Formula; Case; Functional; Remark; Result
MgSiAs2(001)/InGaAs2(001) [zincblende (100)] junction, coincidence cell 2; -; HSE06; not checked against measurements; "valence band step from InGaAs2 to MgSiAs2 -0.40 eV; conduction band step from InGaAs2 to MgSiAs2 0.76 eV"
CuZn(110) in contact with β-silicon nitride-structured Si3N4(10−10); -; r²SCAN+rVV10; this method failed its lab check; "interfacial cleavage energy 1.86 J/m²; work of adhesion (capped at twice the metal surface energy) 1.86 J/m²; contact angle 81 deg"
substitutional C at the SiO2/Si(001) interface, Si site, dimer model; 2D concentration of 1.69×10¹⁴ atoms per cm²; HSE06; "an idealized interface; this method failed its lab check"; "E_seg (from bulk Si) -0.83 eV; electron potential energy step due to the dopant, SiO2 side minus Si side 0.01 eV"
GaP–Al0.125Ga0.875P0.875Sb0.125 heterointerface, pseudomorphic on GaP(001); -; HSE06+SOC; -; "conduction band step from GaP to Al0.125Ga0.875P0.875Sb0.125 -0.164 eV; valence band step from Al0.125Ga0.875P0.875Sb0.125 to GaP -0.401 eV; calculated energy gap of GaP 2.218 eV; calculated energy gap of Al0.125Ga0.875P0.875Sb0.125 1.653 eV"
cubic HfO2(111)/MgH2(100) junction; -; r²SCAN+rVV10 with HSE06 band edges; -; "valence band step from MgH2 to HfO2 -1.01 eV; conduction band step from MgH2 to HfO2 -0.46 eV"
MnSi contact to c-BN(110); -; r²SCAN with HSE06 band edges; this method failed its lab check; "barrier height Φ_Bn 2.87 eV; barrier height Φ_Bp 2.92 eV"
SrSn2As2(0001)/cubic ZnS(110) interface; -; r²SCAN+rVV10; this method failed a lab check: work of separation; work of separation (WoS) 0.37 J/m²
TiB(001)/rhombohedral InSe(0001) interface; -; r²SCAN+rVV10; -; "smallest cross-interface atomic separation 2.01 Å; interface dipole -1.33 eV"